DFT results

| formula | symmetry | functional | result |
|---|---|---|---|
| Hf1 N6 Ti4 Zr1 | P4/mmm, no. 123 | PET-OMAD-S (machine-learned potential) | C44 111.7 GPa; polycrystalline Poisson's ratio ν (Hill average) 0.249; longitudinal sound velocity v_l (polycrystalline) 7.785 km/s; speed of sound (shear waves, polycrystal) 4.497 km/s; θ_D^el 685.7 K |
| Ag2 Al1 Ca2 | Immm, no. 71 | PET-OMAD-S (machine-learned potential) | G_VRH 21.28 GPa; Hill-averaged Young's modulus 56.07 GPa; polycrystalline Poisson's ratio ν (Hill average) 0.317; longitudinal sound velocity v_l (polycrystalline) 4.151 km/s; speed of sound (shear waves, polycrystal) 2.148 km/s; θ_D^el 250.8 K |